MnVCo6In4 (C2/m) | DFT-PBEsol | lowest ω_opt(Γ) (< 0 if imaginary) 69.90 1/cm
TaPt₆Al (P4/mmm) | MACE-MPA-0 (machine-learned potential) | lowest ω_opt(Γ) (< 0 if imaginary) 81.01 1/cm